Q: What does LDA (CP2K, on a learned potential's structure, mesh ang: 28, transmission mesh ang: 130) give for a Σ11(113) grain boundary in Cu with substitutional O at the loose site and a vacancy at the tight site in a 3-fold supercell?
A: The specific resistance γ_R is 0.536 fΩ m².

Q: What does LDA (CP2K, unrelaxed, basis: double-ζ polarised, grid ry: 600, mesh ang: 30, reach ang: 12, transmission mesh ang: 130) give for a (11-22)-plane grain boundary in elemental Ru?
A: The specific resistance γ_R is 0.401 fΩ m².

Q: What does r²SCAN (our DFT code, on a learned potential's structure) give for a Σ27(115) CSL boundary in copper with its spacious host-atom site left vacant?
A: The specific resistance γ_R is 0.408 fΩ m².

Q: What does LDA (SIESTA, on a learned potential's structure, basis: double-ζ polarised, mesh ang: 28, reach ang: 12, transmission mesh ang: 130) give for a Σ13(134) molybdenum grain boundary containing one vacancy at the spacious site and another at the compressed site?
A: The specific resistance γ_R is 0.725 fΩ m².

Task: estimate the r²SCAN (our DFT code, on a learned potential's structure, cutoff ev: 520, mesh ang: 32, transmission mesh ang: 130) result for the O-segregated Σ5(310) boundary in Mo (interstitial position 1).
Answer: specific resistance γ_R 1.017 fΩ m²

Task: estimate the LDA (SIESTA, unrelaxed, basis: single-ζ polarised, mesh ang: 24, reach ang: 9, transmission mesh ang: 90) result for a Σ5(210) grain boundary in Cu with S for its roomy atom.
Answer: specific resistance γ_R 0.742 fΩ m²

Task: estimate the r²SCAN (CP2K, on a learned potential's structure) result for a (11-23) grain boundary in Ru with C for its tight atom.
Answer: specific resistance γ_R 0.789 fΩ m²

Q: What does LDA (SIESTA, on a learned potential's structure, single-ζ) give for a Σ7(123) grain boundary in Cu with C at interstitial site 2?
A: The specific resistance γ_R is 0.543 fΩ m².

Task: estimate the r²SCAN (our DFT code, on a learned potential's structure, mesh ang: 28, transmission mesh ang: 130) result for a (11-21) grain boundary in ruthenium with oxygen occupying interstitial position 1.
Answer: specific resistance γ_R 0.702 fΩ m²

Q: What does r²SCAN (CP2K, on a learned potential's structure, mesh ang: 42, transmission mesh ang: 260) give for a Σ7(123) grain boundary in Mo with S at interstitial site 1?
A: The specific resistance γ_R is 1.000 fΩ m².

Task: estimate the LDA (CP2K, on a learned potential's structure) result for a Ru (10-15) grain boundary with O at interstitial site 1, substitutional C at the loose site and substitutional S at the tight site.
Answer: specific resistance γ_R 0.94 fΩ m²

Task: estimate the r²SCAN (CP2K, on a learned potential's structure, mesh ang: 28, transmission mesh ang: 130) result for a (10-11) grain boundary in ruthenium with sulfur occupying interstitial position 1.
Answer: specific resistance γ_R 0.712 fΩ m²